the gas-phase dissociative electron attachment e⁻ + SiFBr → SiBr⁻ + F | r²SCAN-D4//ωB97X-D3(BJ) (remark: not checked against measurements) | thermodynamic threshold energy at 0 K 4.70 eV